| formula | space group | case | method | remark | result |
|---|---|---|---|---|---|
| ZrSnO4 | Cmmm | 1 + 1 superlattice | DFT-r2SCAN | - | cell volume per atom 13 Å3/atom |
| Al$_{3}$Ga$_{3}$N$_{3}$P$_{2}$As | Pm | 1:1 superlattice | WC | - | calculated electronic band gap 0.0 eV |
| LaCuO$_{3}$ | R$\bar{3}$c | - | DFT-r2SCAN | doubtful: it includes the strain energy of another functional's geometry | formation energy per atom -2.3 eV atom⁻¹ |
| Fe$_{6}$AlGa | P4/mmm | 1:1 superlattice | DFT-HSE06 | doubtful: it includes the strain energy of another functional's geometry | formation energy per atom 0.0 eV atom⁻¹ |
| NiAuAg$_{2}$ | R3m | - | DFT-r2SCAN | - | formation energy per atom 0.1 eV atom⁻¹ |
| HfSSe | - | isolated sheet, two monolayers in the same orientation, selenium above sulfur | DFT-PBEsol | doubtful | ionization potential (IP) 5.9 eV |
| BaHgGe | P63/mmc | - | DFT-r2SCAN | - | a-axis length 4.703 Å; cell parameter along the c axis 9.533 Å; ρ 7.467 g/cc; mean nearest-neighbor separation 3.015 Å; mean bond length at the Ba site for 12-fold coordination 3.613 Å |
| CaMnO$_{2}$ | Pmmn | 4:4 superlattice | DFT-r2SCAN | not the ground state | cell volume per atom 12 Å3/atom |
| AgGaSeS | P$\bar{4}$m2 | 2:2 superlattice | DFT-r2SCAN | - | formation energy per atom -0.6 eV atom⁻¹ |
| CsMnBr$_{3}$ (cesium manganese tribromide) | P6$_{3}$/mmc | - | PBEsol+DMFT | not the ground state | maximum PM-phase persistent d-shell moment 4.866 μ_B; maximum instantaneous local moment of a d shell 4.880 μ_B |
| Sr2MgZnP2F2 | P-4m2 | 1 + 1 superlattice | DFT-HSE06 | - | median optical transition energy E$_{med}$ 5.516 eV |
| AgLaPdPtAl2 | P2/c | 2 + 2 superlattice | r2SCAN+SOC | - | DOS near E$_{F}$ (about ±0.4 eV) 0.481 states/eV per atom |
| Ti$_{2}$PdIrSiGe | P2$_{1}$ | 2:2 superlattice | DFT-PBEsol | - | calculated electronic band gap 0.0 eV |
| Cd$_{3}$MgS$_{4}$ | R3m | - | PET-MAD-S 1.6 (machine-learned potential) | - | formation energy per atom -1.0 eV atom⁻¹ |
| Ti (titanium) | P6/mmm | - | DFT (LDA) | - | DOS near E$_{F}$ (about ±0.4 eV) 1.234 states/eV per atom |
| Heusler TaCo$_{2}$Al | - | - | DFT-HSE06 | - | formation energy per atom -0.6 eV atom⁻¹ |